First-principles data

At the DFT-HSE06 level, tetragonal Cu1 In1 Mg2 Se4 [I-42m] shows a magnetic moment of 0.00 μB/atom. At the r²SCAN+rVV10 level, cubic ordered Hg0.75Cd0.25Te [P-43m] shows a magnetic moment of 0.00 μB/atom. At the DFT-PBEsol level, orthorhombic Ca7 Ga3 N2 [Cmmm] shows a magnetic moment of 0.00 μB/atom. At the r²SCAN+rVV10 level, orthorhombic Cd4 Hg1 S1 Se4 [Imm2] shows a magnetic moment of 0.00 μB/atom.